DFT results

At the HSE level, argon at an interstitial site (Ar_i) in wurtzite OZn [#186] (remark: a lower state may be missing; the carriers may be the host's own; the host's gap may be too narrow; this method missed its lab check) shows an ε(0/1+) − E_v of 0.64 eV and an E_c − ε(0/1+) of 1.91 eV.